Computed values

DD-PBE0 on HSE06 geometries run on c-boron nitride, complex of carbon substituting for boron and oxygen substituting for nitrogen (C(B)–O(N)), charge +1, spin 1/2, about C3v symmetry, nucleus: B with 1 O at 1.53 Å and 3 N at 1.53 to 1.55 Å, 2.91 Å from the atom with the most spin, mean of 3 alike finished: isotropic ¹¹B hyperfine coupling a = -1.23 MHz, axial ¹¹B hyperfine coupling b (A∥ = a + 2b) = 1.07 MHz, quadrupole coupling eQVzz/h of ¹¹B = 1.34 MHz, net spin on the atom (in its Voronoi cell) = 0.001 electrons